Simulation summary

Cu1 Nb3 (space group Pm-3n, cubic)
functional: mBEEF
volume: 16.3 A^3/atom

HfAl5 (space group Cmmm), +1% uniaxial strain along [001]
functional: TPSS
volume: 16.8 A^3/atom